Simulation summary

Calculations on the (311) facet of L12 NbRh3 (7.0 Å thin film) with DFT-LDA yield a work function of 4.36 eV.

Calculations on the (100) surface of Fe2Co2Ni [I4mm] (6.1 Å film) with HSEsol (remark: doubtful: the run may have ended in a false, metastable or unconverged electronic or spin state) yield a work function of 4.04 eV.

With DFT (PBEsol), we obtain for the (100) facet of tetragonal Al4 Co1 Gd2 Ge2 [I4/mmm] (8.2 Å thin film) a work function of 3.93 eV.

With HSEsol, we obtain for a (010)-oriented film of Al1 Ca1 Ni1 (≈8-Å-thick layer with the outermost Ni substituted by Pd, indices in the ordered crystal's lattice basis) a work function of 3.08 eV.

With DFT (PBEsol), we obtain for the (110) surface of PtAg3Zn4 [P4/mmm] (8.2 Å film) a work function of 4.60 eV.

With DFT (PBEsol), we obtain for a (100)-oriented film of Sc2 Se1 (approximately 7 Å thick, with In on the outermost Sc sites) a work function of 4.35 eV.

With MS-PBEl, we obtain for the (110) facet of orthorhombic Au2 Nb2 Rh1 [Immm] (9.3 Å thin film) a work function of 4.72 eV.

With MS0, we obtain for a (0001)-oriented film of Cu1 Pt2 (approximately 13 Å thick, with Pd on the outermost Pt sites) a work function of 5.11 eV.

Calculations on the (10-11) facet of rhombohedral Ag1 Cu2 Sn4 [R-3m] (3.7 Å thin film) with r2SCAN meta-GGA yield a work function of 4.37 eV.

With r2SCAN+SOC, we obtain for the (010) facet of monoclinic Hf1 S6 Zr3 [C2/m] (21.3 Å thin film) a work function of 3.99 eV.

Calculations on the (11-20) surface of Sn3Ge4C [P3m1] (10.1 Å film) with r2SCAN meta-GGA yield a work function of 4.70 eV.

With HSE06 hybrid DFT, we obtain for the (001) facet of orthorhombic Ir1 Mo1 Ti3 [Cmcm] (6.6 Å thin film) a work function of 4.55 eV.

With r2SCAN meta-GGA, we obtain for a free-standing 2D crystal of Al3 Ga1 N3 Sb1 (remark: doubtful) a work function of 4.63 eV.

Calculations on the (110) facet of cubic Mg1 Rh1 Zn1 Zr1 [F-43m] (9.1 Å thin film) with r2SCAN meta-GGA yield a work function of 3.81 eV.

With DFT (PBEsol), we obtain for the (010) surface of Fe2Co2Al7 [C2/m] (3.7 Å film) a work function of 4.21 eV.

With BEEF-vdW, we obtain for the (110) facet of cubic Mg1 Rh1 Ru1 Si1 [F-43m] (6.3 Å thin film) a work function of 4.51 eV.